* IrSbSe4 (C2/m, No. 12): r2SCAN+rVV10 E_form -0.36 eV atom⁻¹
* Co3Ni7 intermetallic (C2/m, No. 12): DFT-r2SCAN volumetric mass density 9.21 g/cm^3, formation energy ΔEcp relative to the most competing phases 18 meV per atom, cohesive energy Ec 4.67 eV atom⁻¹, electronic density of states at the Fermi level N(EF) 0.89 per eV per atom
* ZrSi2-type hafnium disilicide, dilute Y solute: DFT-r2SCAN solution energy of Y relative to its pure element -1.46 eV, enthalpy of dissolution per Y atom at saturation 0.47 eV, Y-induced volume change per dopant atom 8.8 Å3
* double perovskite LuBa2SbO6: DFT-r2SCAN V/N 14.6 Å³/atom
* AgSb2As (P4mm, No. 99), (001) face: RPA, on RPBE's structures adsorption energy of OH in the random phase approximation 0.41 eV
* ScAsTe (Pnma, No. 62), temperature: 300: DFT-r2SCAN LTC in the direction of easiest heat flow at 300 K from the phonon Boltzmann equation at the r2SCAN level 5.76 W/m-K, mean κ_lat at 300 K with no phonon–isotope scattering (r2SCAN phonon BTE) 4.55 W/m-K, four-phonon contribution to the total scattering rate of heat-carrying phonons at 300 K (BTE, r2SCAN) 4.1 %, phonon mean free path at 50% cumulative lattice thermal conductivity at 300 K (BTE, r2SCAN) 27.3 nm, κ_lat along the a axis at 300 K from the phonon Boltzmann equation in r2SCAN 4.34 W/m-K, r2SCAN lattice thermal conductivity κL in the b direction at 300 K from the phonon Boltzmann equation 5.76 W/m-K
* magnesium mercury sulfide Mg2HgS3 (Fdd2, No. 43): G0W0 with spin-orbit coupling theoretical electronic band gap 3.24 eV
* C14 Mg2Sr (P63/mmc, No. 194), (10-12) face: DFT-r2SCAN electron work function 2.74 eV